Calculated properties

DFT (PBEsol) gives orthorhombic calcium lead hafnium oxide (CaPbHf2O6) (Pmm2) a formation energy of -3.03 eV per atom.
DFT (PBEsol) gives a N_C center (5-fold site) in rhombohedral Al4C3 (1 in 12) (remark: doubtful) a net spin magnetic moment per cell of 0.000 Bohr magnetons and a max. atomic spin moment m_s of 0.000 Bohr magnetons.